Simulation summary

crystal	system	theory	remark	sole stable charge state within the In0.5Ga0.5As band gap [e]
ordinary near-interface As–As bond in Al2O3/In0.5Ga0.5As(001) (As-terminated substrate)	1.2 Å into the In0.5Ga0.5As from interface 2, the lower As-terminated (001) face of In0.5Ga0.5As against Al2O3, at a site bonded to 1 Al + 1 As + 1 Ga + 1 In	r2SCAN	one site in one model; shallow levels aren't counted; a lower state of another sort isn't counted	0.00